Calculated properties

| Compound | Space group | System | Method | ε_s | experimental value |
|---|---|---|---|---|---|
| trigonal Ca6SO2Br6 | P-31m | - | r²SCAN+D3(BJ)-ATM | 11 | - |
| tetragonal Sn2ZrO4 | P42/mbc | - | DFT-PBEsol | 18 | - |
| monoclinic CsK2TlCl4 | P2/m | - | DFT-PBEsol | 11 | - |
| monoclinic Zn2P2O7 (dizinc pyrophosphate) | P21/c | - | DFT-r2SCAN | 9 | Zn2P2O7 (α, C2/c): static permittivity = 7.5 (ceramic, microwave frequency) |
| rhombohedral TlTaF6 | R-3 | - | DFT-PBEsol | 6 | - |
| magnesium scandium sulfide thiospinel | - | -1.5% uniaxial deformation along [001] | DFT-PBEsol | 16 | - |
| rhombohedral Ba2CuO2F | R-3m | - | DFT-PBEsol | 13 | - |
| tetragonal Cs2UO4 (caesium uranate) | I4/mmm | biaxially strained by +1.5% in the (001) plane | r²SCAN+D3(BJ) | 13 | - |